[r2SCAN] Cs3RbSr2Ca2As4 (Fmm2): mean nearest-neighbour distance of Cs = 3.636 Å